Calculated properties

formula; space group; theory; total magnetic moment per atom [μ_B/atom]
Be3PdS4; P42/mmc; HSE06; 0.00
orthorhombic CsCuO2; Immm; r²SCAN+rVV10; 0.00
orthorhombic Y2Cu2In; Cmmm; r2SCAN; 0.00
orthorhombic BaPd2Al5; Immm; PBEsol; 0.00
orthorhombic TiMoSn; Pnma; r2SCAN; 0.00
orthorhombic ordered In0.25Ga0.5Al0.25Sb; Pmn21; r²SCAN+rVV10; 0.00
tetragonal Na2ZnGeS4; I-4; r2SCAN; 0.00
trigonal Sn3TaS8; P-3m1; PBEsol; 0.00
orthorhombic cobalt phosphosulfide; Pmn21; r2SCAN; 0.00
hexagonal SrHgPb; P63/mmc; r2SCAN; 0.00
tetragonal Pd3BeH; P4/mmm; r2SCAN; 0.00
RbCdF3; Cmmm; r2SCAN; 0.00
cubic Fe2CuGe; F-43m; r2SCAN; 0.00
CsRb2AlF6; F-43m; r2SCAN; 0.00
orthorhombic LuSe2S; Cmcm; r2SCAN; 0.00
orthorhombic SrMgIn2O5; Cmcm; r2SCAN; 0.00
trigonal potassium hexafluoroplumbate; P-3m1; r2SCAN; 0.00
anhydrite II (calcium sulfate); -; r2SCAN; 0.00
trigonal CaSnAsBr3; P3m1; r²SCAN+rVV10; 0.00
monoclinic Ba8SrTe3O18; P21/c; r2SCAN; 0.00
InHfTaN4; Ima2; r2SCAN; 0.00
orthorhombic Pt5Al3; Pbam; r2SCAN; 0.00
monoclinic Ta2B2O7(C2O4); Cm; PBE; 0.00
monoclinic ScBr3Cl2; C2/m; r²SCAN+rVV10; 0.00
monoclinic TaTe3; P21/m; r²SCAN+D4; 0.00
hexagonal ordered Ba0.5Ca0.5As; P-62m; r²SCAN+rVV10; 0.00
trigonal ordered Mg3.5Cd0.5Ta2O9; P3; r²SCAN+rVV10; 0.00
Li4Cu2NiO5; C2/m; r2SCAN; 0.00
tetragonal CsMnSb; P4/nmm; r²SCAN+rVV10; 0.00
cubic Ni2TaAl; Fm-3m; r2SCAN; 0.00
tetragonal HgZnSiTe4; I-4; r²SCAN+rVV10; 0.00
hexagonal strontium gallate; P6322; HSE06; 0.00